Simulation summary

With CCSD(T)//PBE0-D3(BJ), we obtain for the gas-phase reaction HfCl2(NMe2)2 → HfCl(NMe2)2 + Cl (remark: not checked against measurements) a BDE_298 of 525.5 kJ mol⁻¹.
With ωB97M(2)//PBE0-D3(BJ), we obtain for the gas-phase reaction InF3(NHMe2) → InF3 + HNMe2 (remark: this method missed its lab check) a BDE_298 of 162.1 kJ mol⁻¹.
With ωB97M-V//PBE0-D3(BJ), we obtain for the gas-phase reaction ZnCl2(NH2Me) → ZnCl2 + MeNH2 (remark: not checked against measurements) a BDE_298 of 94.1 kJ mol⁻¹, a Gibbs free energy change of the reaction at 298 K and 1 bar of 58 kJ mol⁻¹, a Gibbs free energy change of the reaction at 500 K and 1 bar of 31 kJ mol⁻¹ and a Gibbs free energy change of the reaction at 700 K and 1 bar of 5 kJ mol⁻¹.
Calculations on the gas-phase reaction SiCl3(NCO) → SiCl3 + NCO with PBE0-D3(BJ) (remark: not checked against measurements) yield a BDE_298 of 479.7 kJ mol⁻¹ and an entropy of reaction, ΔS_rxn (T = 298 K, P = 1 bar) of 159 J/(mol K).
Calculations on the gas-phase reaction SnCl4(C2H4) → SnCl4 + C2H4 with PBE0-D3(BJ) (remark: not checked against measurements; a ligand is only loosely held) yield a BDE_298 of 10.1 kJ mol⁻¹ and an entropy of reaction, ΔS_rxn (T = 298 K, P = 1 bar) of 106 J/(mol K).
Calculations on the gas-phase reaction Zr(NMe2)3(OiPr) → Zr(NMe2)3 + OiPr with PBE0-D3(BJ) (remark: not checked against measurements) yield a BDE_298 of 469.4 kJ mol⁻¹ and an entropy of reaction, ΔS_rxn (T = 298 K, P = 1 bar) of 169 J/(mol K).
With ωB97M-V//PBE0-D3(BJ), we obtain for the gas-phase reaction GeH2(thf) → GeH2 + THF (thf: tetrahydrofuran) (remark: not checked against measurements) a BDE_298 of 74.2 kJ mol⁻¹, a Gibbs free energy change of the reaction at 298 K and 1 bar of 34 kJ mol⁻¹, a Gibbs free energy change of the reaction at 500 K and 1 bar of 7 kJ mol⁻¹ and a Gibbs free energy change of the reaction at 700 K and 1 bar of -20 kJ mol⁻¹.
With CCSD(T)//PBE0-D3(BJ), we obtain for the gas-phase reaction YMeCl2 → YCl2 + Me (remark: not checked against measurements) a BDE_298 of 281.6 kJ mol⁻¹.